Simulation summary

hydroxylated (101) face of α-cristobalite SiO2 with 4.9 OH nm⁻² present as single silanols, band of the Hf-O stretch of OH bonded to Hf (the 3rd highest in wavenumber of 3 such; 2 modes per cell) at the reacting site before the step Hf-O-H* + SiCl4 → Hf-O-SiCl3* + HCl (earlier: HfCl4 binds at O-H and loses Cl as HCl, then H2O replaces the grafted group's Cl with OH, releasing HCl (three times)), cell covering 1.6 square nanometres
functional: rev-vdW-DF2
remark: not checked against measurements
infrared intensity (per cell, field normal to the surface): 6.2 km/mol

otherwise H-covered Si(110), reaction SnCl2(g) → SnCl2* (addition to dangling bonds; the Sn atom bridges the two sites) at two bonded surface atoms (bare Si and bare Si), 1.25 nm² cell
functional: rev-vdW-DF2//r²SCAN+rVV10
remark: r2SCAN+rVV10 missed its lab check on barriers; a barrierless path may exist; a lower path may exist
activation barrier (from the adsorbed state): 0.22 eV
transition-state energy (relative to the separated reactants): -0.74 eV
reverse barrier: 0.16 eV

gas-phase dissociation 4-CF3C6H4NH2 → C7H4F3 (SMILES FC(F)(F)c1cc[c]cc1) + NH2, parent molecule: 4-(trifluoromethyl)aniline
functional: PBE0-D3(BJ)//ωB97X-D3(BJ)
remark: not checked against measurements
bond dissociation energy at 0 K: 4.52 eV

non-crystalline InGaZnO4, O atom (bonded to 2 Ga and 1 Zn; 3.45 Å from the defect) at interstitial H (charge -1; as H on metal; nearest metals Zn at 1.6 Å, Ga at 1.9 Å, Zn at 2.7 Å, Zn at 3.0 Å and Zn at 3.6 Å)
functional: DFT-r2SCAN
remark: not checked against measurements; a learned potential made the glass; usually not the lowest form at this charge; without the cell's charged background, about 0.2 eV higher per unit of positive charge; with the core hole its sign may differ
initial-state O 1s binding-energy shift (relative to its element's mean in the defect-free film): -0.17 eV
initial-state O 1s binding-energy shift (relative to the same atom without the defect): -0.08 eV

dissociation of adsorbed CO into adsorbed C and O atoms on the Al/Co-terminated CoAl(110) surface
functional: r²SCAN+rVV10//rev-vdW-DF2
remark: not checked against measurements; the slab's lower magnetic state isn't used
reaction energy (each species adsorbed separately): 0.34 eV

HBr on the (110) surface of molybdenum precovered with 8.0 nitrogen atoms per nm², 1.12 nm² of surface per periodic cell
functional: r²SCAN+rVV10//rev-vdW-DF2
remark: the same calculation in rev-vdW-DF2 missed its lab check on clean surfaces; it binds differently on the clean surface
change in adsorption energy from the clean surface (positive if weaker): 0.22 eV

Hf0.5Zr0.5O2:Ba (Pca2₁, 3.12% cation-site substitution, 1.56% of O sites vacant for charge balance), Zr16Hf15BaO63 SQS (one configuration), (001) film, in-plane strain +2% biaxial, single domain, long axis labelled 1, polarization axis labelled 3 with its sense taken from the fluorite parent
functional: r²SCAN+rVV10
remark: not checked against measurements
piezoelectric constant e33: -2.14 C/m²
piezoelectric constant e31: -3.09 C/m²
piezoelectric constant e32: -2.19 C/m²
piezoelectric constant e15: -0.60 C/m²
piezoelectric constant e24: 0.40 C/m²

HF adsorbed on hydroxylated monoclinic ZrO2(-111), with 2.3 terminal OH, 2.3 bridging OH and 2.3 H2O per nm², coverage 0.75 per nm², intact
functional: RPBE-D3//r²SCAN+rVV10
remark: not checked against measurements; at best metastable, as a reacted form is lower in r2SCAN+rVV10
adsorption energy (negative if bound): -0.70 eV

one Ag atom on suspended single-layer 1H-WSe2 with a vacancy cluster of one W plus three nearest-neighbour Se atoms, cut from the top face
functional: HSE06+rVV10 on r²SCAN+rVV10 geometries
remark: not checked against measurements; leaving the opening costs more
barrier to pass through the sheet from where it lands (from above): 0.30 eV
barrier to pass through the sheet from where it lands (from below): 0.17 eV

Co (space group P6_3/mmc), freestanding (0001) thin film (t = 1.19 nm), 6-atomic-layer-thick film
functional: RPBE on rescaled PBEsol geometries
remark: a lower magnetic state may have been missed
largest atomic magnetic moment: 1.77 μB
lowest atomic magnetic moment (negative if opposed to the largest): 1.68 μB
net sum of the atomic magnetic moments (per 6-atom cell): 10.30 μB

hcp Ru(11-22) with a flat, clean surface, single primitive cell in the surface plane, no lateral supercell
functional: DFT-r2SCAN
remark: not checked against measurements
fraction of electrons reflected into another band: 0.55

Cl2/Ge(100)-(2×1)-Cl (one Cl bonded to each dimer atom), molecular adsorption, coverage 0.78 nm⁻²
functional: rev-vdW-DF2//r²SCAN+rVV10
remark: not checked against measurements; at best metastable, as a reacted form is lower in r2SCAN+rVV10
adsorption energy (negative if bound): -0.17 eV

amorphous TaC with one added Sn atom, relaxation started from the biggest holes in the network, averaged over sites
functional: DFT-r2SCAN
remark: this method missed its lab check; a learned potential made the glass; the glass settled further at some sites; some hops don't start from their lowest state; single hops understate the barrier to diffusion
barrier of the easiest single hop: 2.33 eV
solution energy at the easiest hop's saddle (against bulk Sn): 3.82 eV

wurtzite AlN with Zn on 6.25% of the cation sites and W on 2.08% of the cation sites, stress-free, one quasi-random Al44Zn3WN48 cell
functional: DFT-r2SCAN
remark: the same calculation in r2SCAN+rVV10 missed its lab check
electromechanical coupling kt²: 6.5 %

Al2Y (space group Fd-3m), randomly placed Al vacancies, 5.9 per 100 lattice sites, or 9% of the Al sites, atoms at rest, averaged over directions
functional: LDA + Kubo-Greenwood on PBEsol geometries
remark: not checked against measurements
residual resistivity: 106 μΩ cm
residual resistivity per defect concentration: 18 μΩ cm per % of sites

β-phase Ga2O3 (C2/m) at a doping level of 3.2×10²¹ cm⁻³ (Sc substituting for 8.33% of the Ga atoms), periodic neutral impurity centers, 6 O in the first coordination shell, pristine r2SCAN lattice vectors, non-SOC calculation
functional: LAK on r²SCAN geometries
remark: not checked against measurements
dopant scattering potential for electrons (rms matrix element times cell volume, between states 0.87 Å⁻¹ apart and 1.74 eV from the band edge): 24 eV Å³

gas-phase dissociation MgH(tBu) → MgH + tBu
functional: PBE0-D3(BJ)//ωB97X-D3(BJ)
remark: not checked against measurements
bond dissociation energy at 0 K: 1.81 eV

Ir(CH2CHCH2)_ad → Ir(CH2CCH2)_ad + H_ad on IrSi (011) (Si-terminated, axes b < a < c)
functional: optB88-vdW//rev-vdW-DF2
remark: this method puts whole depositions too far uphill
reaction energy (each species adsorbed separately): 0.80 eV

V_O defect in the interface region of a-HfO2 on a-InGa3Zn2O8, a-InGa3Zn2O8 side of interface 1, d = 2.5 Å
functional: DFT-HSE06
remark: one site in one model; one charge is only metastable; the glass itself may hold the carrier; includes a wider rearrangement of the stack; a lower structure may be missing; this method missed its lab check
transition level above valence band of amorphous InGa3Zn2O8 (+2/+1): 3.24 eV

H interstitial in 2:1:3 (In:Ga:Zn) amorphous In-Ga-Zn oxide, mean over samples, Fermi level at the conduction band minimum, against ½H2
functional: DD-PBE0
remark: a learned potential made the glass; not checked against measurements
formation energy at the most stable site (charge +1): -0.94 eV
formation energy at the most stable site (charge -1, counting only the hydride at -1): 0.38 eV

Mo3Pt2N (space group P4132), r2SCAN structure
functional: r²SCAN + spin-orbit coupling
ballistic conductance per area (across the (001) plane): 0.107 ×10¹⁵ S/m²
ballistic conductance per area (across the (110) plane): 0.104 ×10¹⁵ S/m²
ballistic conductance per area (across the (111) plane): 0.106 ×10¹⁵ S/m²

NH2/NH-terminated β-Si3N4(0001) with 6.0 NH2 nm⁻² and 6.0 NH nm⁻², N atom (in C6H20N4Ta; bonded to 2 H and Ta; accepting an H bond from N) of the adsorbed product of the step N-Ta(NMe2)4* + NH3 → N-Ta(NH2)(NMe2)3* + HNMe2 (earlier: Ta(NMe2)5 binds at N-H and loses NMe2 as HNMe2), areal coverage of 0.67 per square nanometer
functional: r²SCAN ΔSCF on r²SCAN+rVV10 geometries
remark: its lab check passed, but had no case like this; the product may have lower forms
core-level N 1s binding energy (from the vacuum level of the adsorbate-free surface, calibrated to one measured line): 401.89 eV
core-level N 1s binding-energy shift (relative to the substrate's own line): 1.47 eV
initial-state part of the N 1s shift (relative to the substrate's own line): 0.91 eV
final-state (screening) part of the N 1s shift (relative to the substrate's own line): 0.56 eV

Ge–S oxidation by H2O2(aq) in GeS2 modeled as the GeH2(OH)-SGeH3 cluster, multistep oxidation in 1 M etchant with 3 extra explicit solvent waters
functional: LC-ωPBE-D3(BJ)/SMD//B3LYP-D4
remark: this method missed its lab check
Gibbs energy of the reactant complex relative to the separated reactants (25 °C): 26.4 kJ/mol
Gibbs energy of the first transition state relative to the separated reactants (S-O forms, O-O breaks and 2 H transfers, 25 °C): 192.2 kJ/mol
Gibbs energy of the first intermediate relative to the separated reactants (with the bond whole after the oxidant has split, 25 °C): -69.1 kJ/mol
Gibbs energy of the second transition state relative to the separated reactants (2 H transfers, 25 °C): -71.2 kJ/mol
Gibbs energy of the second intermediate relative to the separated reactants (with the bond whole after the oxidant has split, 25 °C): -107.3 kJ/mol
Gibbs energy of the third intermediate relative to the separated reactants (adduct after the oxidant has split, 25 °C): -96.5 kJ/mol

gaseous ZrF4(thf)⁻, doublet, anion of: tetrafluoro(tetrahydrofuran)zirconium
functional: ωB97X-D3(BJ)
remark: the ion is at best metastable
largest F-Zr-O angle: 153 degrees